zincblende MgSe, (001) plane strained biaxially by -3%
functional: r2SCAN meta-GGA
median optical transition energy: 6.936 eV
E_strained − E_unstrained: 7.847 meV/atom
average in-plane normal stress (+ tensile, − compressive): -1.638 GPa

rhombohedral MoAsF6 (space group R-3)
functional: r2SCAN50
max. atomic spin moment ms: 2.666 μB
median optical transition energy: 14.50 eV